formula & space group & case & theory & remark & result \\
\hline
amorphous SiO2 with 4.1 OH per nm² & - & reaction O-H* + AlEt3 → O-AlEt2* + C2H6 (AlEt3 = triethylaluminium) at a full inhibitor layer of (dimethylamino)trimethylsilane (bound by SiMe3(NMe2) + H* → SiC3H9* + C2H7N; 2.8 per nm²), less one molecule per cell,, 1.45 nm² cell & HSE06-D3(BJ)//r2SCAN+rVV10 & not checked against measurements; one patch of a glass that a learned potential made; the slab has a lower form & transition-state energy relative to the separated reactants -0.38 eV; activation barrier from the adsorbed state 0.69 eV; change in transition-state energy due to the inhibitor (inhibited − uninhibited, most favorable site on each) 0.63 eV; ΔE_r for forming the adsorbed products from the non-interacting reactants -2.83 eV; net reaction energy with reactants and products at infinite separation -2.49 eV \\
β-Ga2O3 & C2/m & As on Ga's site, charge +2, on the Ga site with 4 O at 1.84 to 1.87 Å, atom: O with 1 As at 1.71 Å and 1 Ga at 2.12 Å, 1.7 Å from the defect & PBEsol ΔSCF on r2SCAN geometries & such values missed their lab check & oxygen 1s core-electron binding energy minus its value at the same site in the defect-free lattice 1.66 eV; O 1s binding energy minus its site-averaged value in the defect-free lattice 1.77 eV \\